Simulation summary

HSE06//r2SCAN+rVV10 gives a single Ag adatom on Ge(100)-(2×1), with one H on each dimer atom (remark: the same calculation in r2SCAN+rVV10 missed its lab check on barriers; it lies within the top layers, so is no ordinary adatom; it has partly or wholly broken a bond of the surface) a hopping diffusion barrier along the second easiest direction of 0.569 eV.

RPBE gives a single Ta atom adsorbed on the Cu(110) surface at a biaxial tensile strain of 3% (remark: not checked against measurements; the adatom is metastable, as it's lower once it enters or rearranges the surface) a hopping diffusion barrier along the second easiest direction of 1.693 eV and an activation barrier for atomic exchange between the adatom and the surface layer of 0.074 eV.

r2SCAN+rVV10 predicts that one adsorbed Co atom on the bare (110) surface of GaAs (remark: this method missed its lab check on barriers; the adatom is metastable, as it's lower once it enters or rearranges the surface; it may sink or react before it hops; it lies within the top layers, so is no ordinary adatom; the saddle lies beneath the surface) has a hopping diffusion barrier along the second easiest direction of 0.778 eV.